DFT results

- Sr<sub>2</sub>SnS<sub>3</sub> in C2/c: AK13 (remark: doubtful) mean electron effective mass 0.40 m_e
- K3H2F in P-3m1: r2SCAN+D3(BJ)+SOC volume 21 Å³/atom
- K2PbF6 in P-3m1: DFT (LDA) computed band gap 3.6 eV
- Sn3GeS2Se6 in P3m1, +2.4% uniaxial strain along [1-100]: optB88-vdW lowest optical phonon at the zone centre (negative if imaginary) 15.49 cm⁻¹
- HfMo<sub>3</sub>SSe<sub>5</sub>Te<sub>2</sub> in Pm: r2SCAN+rVV10 density of states within about 0.4 eV of the Fermi level 0.303 states/eV per atom, energy of mixing from Mo4SSe5Te2 and Hf4SSe5Te2 in the Pm structure 51.18 meV/atom
- CaSiSeO<sub>6</sub> in P312, cell parameters taken from CaGeSeO<sub>6</sub>: DFT-HSE06 computed band gap 4.7 eV
- SrTiSb in I4/mmm, +1% biaxial strain in the (110) plane, other dimensions held: DFT-r2SCAN mean distance to the nearest neighbour 3.034 Å, shortest distance from Sb to its first shell of neighbours 2.921 Å, longest distance from Sb to its first shell of neighbours 3.289 Å
- KLiBeTe<sub>2</sub> in P3m1: SCAN0 computed smallest direct gap 3.302 eV
- BeCdSi<sub>2</sub>P<sub>4</sub> in I-4: DFT-HSE06 computed smallest direct gap 2.091 eV
- wurtzite beryllium monoxide, +2% strain applied along the [1-100] axis: r2SCAN+D3(BJ) (remark: without LO-TO splitting) highest zone-center phonon frequency 895 cm-1; vs lab value: unstrained BeO (bromellite, P63mc): highest zone-centre phonon 1097 cm⁻¹ (Raman)
- potassium hexafluorobromate(V) in R-3m: DFT-HSE06 lattice constant a 7.690 Å, lattice constant c 7.497 Å, density 3.022 g/cm³, mean distance to the nearest neighbour 1.998 Å
- Bi<sub>4</sub>Te<sub>4</sub>SeS in P2/m: LDA (VWN) (remark: doubtful: the gap is so narrow that the bands may be inverted) hole mass (harmonic mean over directions) 0.136 m_e